First-principles data

r²SCAN+rVV10 predicts that the reaction Co(CO)2* + H2 → Co(CO)(H2)* + CO on amorphous SiO2 surface with an OH density of 4.1 nm⁻² and chemisorbed O-Co(CO)2* formed when CoCp(CO)2 reacts at O-H* and releases CpH (simulation cell cross-section 1.45 nm²) (remark: one patch of a glass that a learned potential made; the precursor's own reaction is doubtful; the slab has a lower form) has a length of the new Co-H bond in the product of 1.49 Å.